Calculated properties

* short-circuited CoSi2/o-Hf0.5Zr0.5O2/CoSi2 heterostructure (polar Pca2_1 phase, Si-terminated electrodes, all layers (001)-oriented), 8 cation planes thick, ordered alloy, fluorite-type CoSi2 strained to fit the film, abrupt single-domain model, polarization counted from cubic fluorite, with 1/2 O added for each outermost cation at its top interface, at the bottom electrode: PBEsol on r2SCAN+rVV10 geometries (remark: the same calculation in r2SCAN+rVV10 missed its lab check; the electrode is strained by up to 5.1%; includes any change in the interface's bonding) change in the electron barrier on polarization switching (pointing away from the electrode minus toward it) -0.24 eV
* H-passivated Si(100)-2×1 surface made up of H–Si–Si–H dimers, band of the symmetric Si-O stretch of O bonded to C and Si (mixed with the skeletal bend at CH bonded to two C; the lower in wavenumber of 2 such; one mode per cell) at the reacting site after the step Si-H* + SiPh(OMe)3 → Si-SiPh(OMe)2* + MeOH, 1.2 nm² surface cell: r2SCAN+rVV10 (remark: the product may have lower forms) harmonic wavenumber 692 cm-1, harmonic wavenumber with D in place of H 668 cm-1
* hydroxyl-terminated α-Al2O3(0001) (15.3 μ-OH/nm²), band of the skeletal bend at C bonded to O and Ru (mixed with the skeletal bend at Ru bonded to six C and O; the highest in wavenumber of 3 such; one mode per cell) at the reacting site after the step Ru(dmbd)(CO)3 → Ru(dmbd)(CO)2* + CO (dmbd = 2,3-dimethylbutadiene), 1.4 nm² surface cell: r2SCAN+rVV10 (remark: such values missed their lab check in r2SCAN+rVV10; the product may have lower forms) harmonic wavenumber 606 cm-1
* aminated (001) surface of monoclinic HfO2 with 3.8 bridging NH2 and 3.8 bridging OH groups per nm², surface Hf atom (bonded to 5 O and N, and to O of the adsorbate; 1.1 Å below the adsorbate-free surface's top heavy atom) beside intact adsorbed hexafluoroacetylacetone (enol), 0.95 nm⁻² coverage: PBEsol ΔSCF on r2SCAN+rVV10 geometries (remark: its lab check passed, but had no case like this; the surface is metastable, as it has a lower form; its calibration, in a metal, may not carry over; at best metastable, as a reacted form is lower; a bond of the surface opens; less sure for a transition metal in a compound) core-level Hf 4f7/2 binding energy (from the vacuum level of the adsorbate-free surface, calibrated to one measured line) 20.30 eV
* initially bare Al(111), then modified (added Cl: 4.8 per nm²), recoil ejection of AlCl from the surface, kick along the outward normal to the group fragment of 1 Al and 1 Cl as a whole, which has 3 Al-Cl bonds to the surface and whose Al lies 2.08 Å below the highest atom, 0.83 nm² cell at 0 K: r2SCAN molecular dynamics (remark: this method missed its lab check on differences between elements' cohesive energies; a weaker kick already tears the group apart; the fragment may still share charge with the slab where its flight was stopped; the threshold for a recoil of one of its atoms alone could be quite different) threshold recoil energy (at which the Al leaves as AlCl3) 6.57 eV
* substitutional Fe on an Ga site near the amorphous Al2O3/amorphous InGaZnO4 interface, 0.4 Å into the amorphous InGaZnO4 from interface 2, at a site bonded to 5 O, Fermi level at the VBM of amorphous InGaZnO4, against bcc Fe and α-Ga: HSE06 hybrid DFT (remark: one site in one model; a hybrid's energy for a metal is a doubtful reference; not checked against measurements) formation energy (charge +1) -0.72 eV, formation energy (charge 0) 0.42 eV, formation energy (charge -1) 3.34 eV
* baddeleyite (zirconia), Y–F defect pair (YZr–FO), charge +1, spin 1/2, on the O site with 3 Zr at a mean 2.09 Å, about C1 symmetry, nucleus: Y with 6 O at 2.17 to 2.40 Å and 1 F at 2.23 Å, part of the defect, 2.4 Å from the atom with the most spin: HSE06 hybrid DFT (remark: the isotropic part lacks core polarization) principal ⁸⁹Y hyperfine value (smallest in size) 0.37 MHz, principal ⁸⁹Y hyperfine value (middle in size) 2.53 MHz, principal ⁸⁹Y hyperfine value (largest in size) 2.64 MHz
* polar Pca2₁ phase of ZrO2 with 6.25 cat.% Ge and 6.25 cat.% Sn, zero stress, single Zr28Ge2Sn2O64 SQS, homogeneous polarization switching via Pbcm, O ions crossing the cation planes: r2SCAN meta-GGA (remark: not checked against measurements) switching barrier 163.8 meV per formula unit, energy of the reversed state relative to the start, with the dopants left in place 0.5 meV per formula unit, spontaneous polarization (half the charge switched along c) 84.9 μC/cm²
* [Mn(C2HO4)(H2O)4]⁺(aq) = [Mn(C2O4)(H2O)4](aq) + H⁺(aq), ligand, in any protonation state: oxalate: r2SCAN-D4/SMD//B3LYP-D4 with no outer waters and a literature proton hydration energy (remark: the same calculation in ωB97M-V/SMD missed its lab check; the method's mean absolute error on like measurements is 4.0 log units) pKa at 25 °C 0.0
* (101) surface of α-cristobalite SiO2 with 4.9 Q³ silanols/nm², band of the skeletal bend at CH bonded to two C and Hf (mixed with the skeletal bend at C bonded to three C and Hf; Hf-C stretch of CH bonded to two C and Hf; the 3rd highest in wavenumber of 3 such; one mode per cell) at the reacting site after the step O-H* + Hf(MeCp)2Me(OMe) → O-Hf(MeCp)Me(OMe)* + MeCpH, 1.6 nm² surface cell: DFT (PBEsol) (remark: not checked against measurements; the product may have lower forms; rough, from few k-points) infrared intensity (per cell, summed over both in-plane directions) 4.6 km/mol
* InGaZnO4 in the amorphous state, Zn atom (bonded to 4 O; 3.36 Å from the defect) at an O vacancy (charge +2; the missing O was bonded to 2 Ga and 1 Zn; nearest metals Zn at 2.1 Å, Ga at 2.4 Å, Zn at 2.9 Å, Ga at 2.9 Å and In at 3.1 Å): r2SCAN meta-GGA (remark: not checked against measurements; a learned potential made the glass; without the cell's charged background, about 0.2 eV higher per unit of positive charge; with the core hole its sign may differ) initial-state Zn 1s binding-energy shift (relative to its element's mean in the defect-free film) 0.19 eV, initial-state Zn 1s binding-energy shift (relative to the same atom without the defect) 0.04 eV
* amorphous Ga-Zn mixed oxide with a molar Ga-to-Zn ratio of 5:1, Ga atom (with a share of the trapped electrons; neighbours O at 1.86, 1.90 and 1.95 Å; nearest metal Ga at 2.46 Å; 1.48 Å from the defect) at an O vacancy with one H 2.1 Å away (charge -1; as H on metal; the missing O was bonded to 3 Ga; the metals nearest to the vacant site are Ga at 1.5 Å, Ga at 1.7 Å, Ga at 2.5 Å, Ga at 3.5 Å and Zn at 3.5 Å): HSE06 ΔSCF on r2SCAN geometries (remark: not checked against measurements; a learned potential made the glass; metals trap two of the electrons; without the cell's charged background, about 0.2 eV higher per unit of positive charge) core-level Ga 2p binding-energy shift (relative to its element's mean in the defect-free film) -0.64 eV
* an N dangling bond (backed by two Al and one Ga) near the interface of SiO2 on the polar faces of Al0.25Ga0.75N, 0.8 Å into the Al0.25Ga0.75N from interface 2, the N face, (000-1), of Al0.25Ga0.75N against SiO2, total charge 0, reaction: N-H → bare N + H on a nearby anion: HSE06 + transition-state theory with a kT/h prefactor (remark: one path at one site in one model; not checked against measurements) log10 of the zero-point-corrected forward rate per second (at 125 °C) -0.5, log10 of the zero-point-corrected forward rate per second (at 400 °C) 5.2
* bare Mo(110), F atom (bonded to Ta) of intact adsorbed TaF5, coverage 0.89 per nm²: r2SCAN ΔSCF on r2SCAN+rVV10 geometries (remark: its lab check passed, but had no case like this; partly dissociated, with a bond stretched by over 18%) core-level F 1s binding energy (from the Fermi level, calibrated to one measured line) 684.62 eV
* the aqueous cleavage of the Ti-O bond of Ti(OH)3-OTi(OH)3 (a cluster model of TiO2) by NH2OH (by its O), 3 further explicit waters, etchant at 1 mol/L, a path on which the metal first binds the new group: ωB97M-V/C-PCM//B3LYP-D4 (remark: this method missed its lab check; the metal has fewer neighbors than in many solids, so may react far more easily than its film; the metal may hold too few waters; ωB97M-V's barriers on metals are below measured ones; forms with a further bridge, which can be much lower, were left out) Gibbs energy barrier at 25 °C (largest rise from the reactants or any minimum reached first) 52.8 kJ/mol, log10 of the Eyring rate per bond in s⁻¹ (25 °C, 1 mol/L of etchant) 3.5
* Hf(cyclo[C(CH2)CHCHCHCH])(CH3O)(MeCp)(CH3) adsorbed on Si-terminated HfSi(210) (axes b < c < a): rev-vdW-DF2 (remark: this method missed its lab check; an adsorbate's ring lies on the surface, and has nearly left its metal) formation energy (against Hf(s), CH4(g), H2O(g) and H2(g)) 9.63 eV